Calculated properties

crystal  space group  system  theory  remark  result
NiMn3Lu2Ge4  C222, no. 21  -  r²SCAN  -  density of states within about 0.2 eV of the Fermi level 0.576 states/eV per atom; spin polarisation near the Fermi level -31.99 %; largest spin moment on one atom 3.579 μB
MnW3Ta2  R-3m, no. 166  -  HSE  doubtful  formation energy 0.1 eV per atom
PbTa3  P4/mmm, no. 123  -  HSE  -  density of states within about 0.2 eV of the Fermi level 0.398 states/eV per atom; mean Fermi velocity 4.428 10⁵ m/s
Al2S2IBr  Cm  -  rev-vdW-DF2  -  volume 28 Å³ per atom
PtRbO6Br  P312, no. 149  on the lattice of RbPtO6I  GGA-PBEsol  doubtful  static dielectric constant 12
AuSb  Cmcm  -  GGA-PBEsol  -  volume 24 Å³ per atom
Ga3AlCo4Y2  Amm2, no. 38  -  r2SCAN+rVV10  -  formation energy -0.4 eV per atom
NOIF4  I4cm, no. 108  at 3 GPa  PET-OMAD-S+D3(BJ) (machine-learned potential)  without LO-TO splitting  highest zone-center phonon 2235 cm⁻¹
Pt2Se3Te  P3m1, no. 156  at 2 GPa  optPBE-vdW  -  computed band gap 0.0 eV
CaSrCs2Br6  Fm-3m, no. 225  -  PET-MAD-S 1.6 (machine-learned potential)  without LO-TO splitting  highest zone-center phonon 209 cm⁻¹
PbSr3Te4  P4/mmm, no. 123  -  r²SCAN  -  computed smallest direct gap 1.691 eV
Pt4NbTa3  Fmm2, no. 42  -  GGA-PBEsol  -  formation energy -0.7 eV per atom
In4ScLuS8  C2/m, no. 12  -1% biaxial strain in the (010) plane  PET-OMAD-S (machine-learned potential)  -  volume 23 Å³ per atom
2H-WSe2  P63/mmc, no. 194  at 1 GPa  r2SCAN+D3(BJ)  -  change in volume -2.106 %
ZnAgAuHf  F-43m, no. 216  -  GGA-PBEsol  -  elastic constant C44 58.15 GPa; Poisson's ratio (Hill average) 0.423
ZrSi2  Cmcm, no. 63  -2% biaxial strain in the (001) plane  OFR2  -  density of states within about 0.2 eV of the Fermi level 0.202 states/eV per atom; energy relative to the unstrained cell 10.81 meV/atom; mean in-plane stress, positive in tension -5.406 GPa